First-principles data

Mn$_{3}$Co$_{3}$Ga$_{2}$ (space group R3m) by r²SCAN => bulk modulus B$_{0}$ 145 GPa
Ti$_{3}$CN$_{2}$ (space group Immm) by r²SCAN => bulk modulus B$_{0}$ 286 GPa
spinel CoGa$_{2}$O$_{4}$ by r²SCAN => bulk modulus B$_{0}$ 198 GPa
half-Heusler ZrPdPb (space group F$\bar{4}$3m) by r²SCAN => bulk modulus B$_{0}$ 119 GPa